DFT results

compound, symmetry, functional, remark, formation energy [eV per atom]
RaCa2As2, #164, PET-MAD-S 1.6+D3(BJ) (machine-learned potential), -, -1.37
WP2, C2/m, SOGGA, doubtful: it includes the strain energy of another functional's geometry, -0.50